Within DFT (r2SCAN), V2Ni6Rh intermetallic (C2/m) is found to have a hyperbolic spectral bandwidth Δ(ħω) of 0.00 eV and an avg. Im ε_inter for λ from 800 to 2500 nm of 62.

Within DFT (r2SCAN), CaPd3Sn2 (P6/mmm) is found to have a hyperbolic spectral bandwidth Δ(ħω) of 0.00 eV and an avg. Im ε_inter for λ from 800 to 2500 nm of 29.

Within DFT (r2SCAN), Mg2ZrRh2 intermetallic (Cmmm) is found to have a hyperbolic spectral bandwidth Δ(ħω) of 0.00 eV and an avg. Im ε_inter for λ from 800 to 2500 nm of 37.

Within DFT (r2SCAN), Mg7Ga intermetallic (P-6m2) is found to have a hyperbolic spectral bandwidth Δ(ħω) of 0.00 eV and an avg. Im ε_inter for λ from 800 to 2500 nm of 85.

Within DFT (r2SCAN), La4Pd3Sn intermetallic (Pmm2) is found to have a hyperbolic spectral bandwidth Δ(ħω) of 0.00 eV and an avg. Im ε_inter for λ from 800 to 2500 nm of 31.

Within DFT (r2SCAN), CaCoSn3 intermetallic (I4mm) is found to have a hyperbolic spectral bandwidth Δ(ħω) of 0.00 eV and an avg. Im ε_inter for λ from 800 to 2500 nm of 35.

Within DFT (r2SCAN), the calcium nickel platinum arsenide Ca2Ni4PtAs3 (P-4m2) is found to have a hyperbolic spectral bandwidth Δ(ħω) of 0.00 eV and an avg. Im ε_inter for λ from 800 to 2500 nm of 26.

Within DFT (r2SCAN), Ba2RhPdIn6 intermetallic (Immm) is found to have a hyperbolic spectral bandwidth Δ(ħω) of 0.00 eV and an avg. Im ε_inter for λ from 800 to 2500 nm of 34.

Zr2Fe (I4/mcm) was studied in DFT (r2SCAN), where its hyperbolic spectral bandwidth Δ(ħω) equals 0.00 eV and its avg. Im ε_inter for λ from 800 to 2500 nm equals 57.

Within DFT (r2SCAN), the yttrium gold germanide Y4AuGe8 (Pmm2) is found to have a hyperbolic spectral bandwidth Δ(ħω) of 0.00 eV and an avg. Im ε_inter for λ from 800 to 2500 nm of 35.

Within DFT (r2SCAN), HfPd4In3 intermetallic (I4/mmm) is found to have a hyperbolic spectral bandwidth Δ(ħω) of 0.00 eV and an avg. Im ε_inter for λ from 800 to 2500 nm of 31.

Sr4AgZn3 intermetallic (Pmm2) was studied in DFT (r2SCAN), where its hyperbolic spectral bandwidth Δ(ħω) equals 0.00 eV and its avg. Im ε_inter for λ from 800 to 2500 nm equals 32.

Within DFT (r2SCAN), the copper gallium selenide CuGa2Se4 (P-42m) is found to have a hyperbolic spectral bandwidth Δ(ħω) of 0.42 eV and an avg. Im ε_inter for λ from 800 to 2500 nm of 2.9.

Mg4Pd2In intermetallic (P6_3/mmc) was studied in DFT (r2SCAN), where its hyperbolic spectral bandwidth Δ(ħω) equals 0.00 eV and its avg. Im ε_inter for λ from 800 to 2500 nm equals 40.

Ta4W3Ir (Pmmm) was studied in DFT (r2SCAN), where its hyperbolic spectral bandwidth Δ(ħω) equals 0.00 eV and its avg. Im ε_inter for λ from 800 to 2500 nm equals 45.

Sn (P6/mmm) was studied in DFT (r2SCAN), where its hyperbolic spectral bandwidth Δ(ħω) equals 0.00 eV and its avg. Im ε_inter for λ from 800 to 2500 nm equals 22.

MnNiCu2 intermetallic (I4/mmm) was studied in DFT (r2SCAN), where its hyperbolic spectral bandwidth Δ(ħω) equals 0.00 eV and its avg. Im ε_inter for λ from 800 to 2500 nm equals 18.

Within DFT (r2SCAN), Mg2AgIn intermetallic (P4/mmm) is found to have a hyperbolic spectral bandwidth Δ(ħω) of 0.00 eV and an avg. Im ε_inter for λ from 800 to 2500 nm of 43.

Within DFT (r2SCAN), Sr4CuIn3 (Pmm2) is found to have a hyperbolic spectral bandwidth Δ(ħω) of 0.11 eV and an avg. Im ε_inter for λ from 800 to 2500 nm of 25.

Within r2SCAN+rVV10, the tin selenide Sn3Se4 (R-3m) is found to have a hyperbolic spectral bandwidth Δ(ħω) of 0.00 eV and an avg. Im ε_inter for λ from 800 to 2500 nm of 17.

Within DFT (r2SCAN), Ca2Ag7 (Cmcm) is found to have a hyperbolic spectral bandwidth Δ(ħω) of 0.00 eV and an avg. Im ε_inter for λ from 800 to 2500 nm of 42.

Within DFT (r2SCAN), Zr4IrGa intermetallic (I422) is found to have a hyperbolic spectral bandwidth Δ(ħω) of 0.00 eV and an avg. Im ε_inter for λ from 800 to 2500 nm of 63.

Sr2PtZn2 intermetallic (C2/m) was studied in DFT (r2SCAN), where its hyperbolic spectral bandwidth Δ(ħω) equals 0.00 eV and its avg. Im ε_inter for λ from 800 to 2500 nm equals 32.

Within DFT (r2SCAN), Ca3Ag8Zn intermetallic (R3m) is found to have a hyperbolic spectral bandwidth Δ(ħω) of 0.00 eV and an avg. Im ε_inter for λ from 800 to 2500 nm of 37.